Simulation summary

| Compound | System | Functional | Remark | O 1s XPS binding energy referred to the vacuum level of the surface before adsorption and calibrated to a single measured peak [eV] | ΔBE(O 1s) vs. the substrate peak [eV] |
|---|---|---|---|---|---|
| hydroxylated m-HfO2(-111) slab with 2.3 singly coordinated and 2.3 bridge-bonded OH groups per nm² of surface | surface O atom (bonded to H and Hf, and to Al of the adsorbate; 0.1 Å above the adsorbate-free surface's top heavy atom) beside the adsorbed product of the step O-H* + AlEt3 → O-AlEt2* + C2H6, adsorbed at an areal density of 0.76/nm² | PBEsol ΔSCF on r²SCAN+rVV10 geometries | its lab check passed, but had no case like this; the product may have lower forms | 537.06 | 1.71 |
| surface-hydroxylated (0001) α-Al2O3 (areal density of bridging OH = 15.3 nm⁻²) | surface O atom (bonded to Al, and to Mo of the adsorbate; 0.6 Å above the adsorbate-free surface's top heavy atom) beside the adsorbed product of the step O-H* + MoF6 → O-MoF5* + HF, adsorbed at an areal density of 0.73/nm² | PBEsol ΔSCF on r²SCAN+rVV10 geometries | its lab check passed, but had no case like this; the product may have lower forms; less sure, as electrons probably drifted into a level that the hole pulls down | 535.97 | 1.63 |
| α-cristobalite SiO2(101) with OSiMe3 and OH coverages of 2.4 and 2.4 nm⁻² | O atom (in C2HF3O2; bonded to H and C) of reacted CF3COOH (turned into C3H4F3O2 (with CH3 from the slab, on Si)), adsorbed at an areal density of 0.61/nm² | PBEsol ΔSCF on r²SCAN+rVV10 geometries | its lab check passed, but had no case like this; one of several forms of this termination; other products may be lower | 538.36 | 1.14 |